Computed values

[r2SCAN] Ta3NbV2C6 in P3m1: lattice parameter a = 3.103 angstrom, c-axis length = 15.04 angstrom
[r2SCAN] Ti3Cu in Pm-3n: lattice parameter a = 4.970 angstrom
[r2SCAN] SrCoO2Br in Cmcm: lattice parameter a = 5.629 angstrom, length of lattice vector b = 13.06 angstrom, c-axis length = 5.253 angstrom
[PBEsol] CaNiSi2 in Cmcm (remark: doubtful: the k-mesh, or the interpolation on it, may be too coarse): lattice parameter a = 3.860 angstrom, c-axis length = 10.46 angstrom